We ran PBEsol ΔSCF on HSE06 geometries on a Si atom (bonded to 1 H at 1.48 Å, 1 N at 1.81 Å and 2 C at 1.82 to 1.92 Å; 5.7 Å from the defect's centre; 0.7 Å into the 4H-SiC from the interface) at interstitial H (charge -1; 2.4 Å into the amorphous SiO2 from the interface) in a stack of (11-20) 4H-SiC with a nitrided SiO$_{2}$ dielectric (remark: atoms' shifts narrowly missed their lab check; one small model of the interface; the frozen core made Si's shifts 12% too large in test molecules) and found that its shift in the silicon 2p core-electron binding energy from its mean inside the pristine 4H-SiC is -0.49 eV, its initial-state term of the Si 2p XPS chemical shift, measured from the mean peak position within the 4H-SiC of the defect-free model is -0.80 eV and its core-hole screening component of the silicon 2p XPS shift from the mean peak position inside the 4H-SiC without the defect is 0.31 eV.
When a Si atom (bonded to 2 O at 1.60 to 1.62 Å and 2 N at 1.67 to 1.80 Å; bonded to the added O; 0.8 Å into the amorphous Si3N4 from the interface) at a Si dangling bond (backed by two N and one O) with added O (charge -1; 0.1 Å into the amorphous Si3N4 from the interface) in a stack of SiO$_{2}$ over Si$_{3}$N$_{4}$ is calculated with PBEsol ΔSCF on HSE06 geometries (remark: atoms' shifts narrowly missed their lab check; one small model of the interface; a lower structure may be missing; the frozen core made Si's shifts 12% too large in test molecules), the ΔBE(Si 2p) vs. the interior mean of defect-free amorphous Si$_{3}$N$_{4}$ is 0.18 eV, the initial-state Si 2p CLS vs. the mean line of the defect-free a-Si$_{3}$N$_{4}$ interior is -0.22 eV and the final-state term in ΔE$_{B}$(Si 2p), taking the interior mean of the defect-free amorphous Si$_{3}$N$_{4}$ as zero is 0.40 eV.
We ran HSE06 ΔSCF on a Si atom (bonded to 1 Br at 2.22 Å and 3 Si at 2.32 to 2.40 Å; bonded to the added Br; 0.9 Å into the Si from the interface) at a Si dangling bond (backed by three Si, a model of the Pb1 centre) with added Br (charge 0; at the interface) in a stack of SiO$_{2}$ film on the Si(001) substrate (remark: atoms' shifts narrowly missed their lab check; one small model of the interface; the frozen core made Si's shifts 12% too large in test molecules) and found that its Si 2p binding energy minus its mean over interior atoms of the silicon without the defect is 0.81 eV.
We ran PBEsol ΔSCF on HSE06 geometries on a Si atom (bonded to 3 O at 1.58 to 1.62 Å and 1 Cl at 2.00 Å; bonded to the added Cl; 4.2 Å into the amorphous SiO2 from the interface) at a Si dangling bond (backed by three O) with added Cl (charge 0; 4.6 Å into the amorphous SiO2 from the interface) in a stack of SiO2 on Si0.75Ge0.25(110) strained to Si (remark: atoms' shifts narrowly missed their lab check; one small model of the interface; the frozen core made Si's shifts 12% too large in test molecules; includes this model's interface dipole) and found that its Si 2p core-level shift (CLS) from the mean binding energy inside the Si$_{0.75}$Ge$_{0.25}$ in the absence of the defect is 3.38 eV, its initial-state Si 2p CLS vs. the mean line of the defect-free Si$_{0.75}$Ge$_{0.25}$ interior is 1.25 eV and its screening contribution to the Si 2p core-level shift, referenced to the average inside the Si$_{0.75}$Ge$_{0.25}$ without the defect is 2.13 eV.